DFT results

compound & functional & energy per atom referenced to the P42/nmc structure [meV atom⁻¹] \\
\hline
cubic zirconium dioxide & PET-OMAD-S (machine-learned potential) & 21.52 \\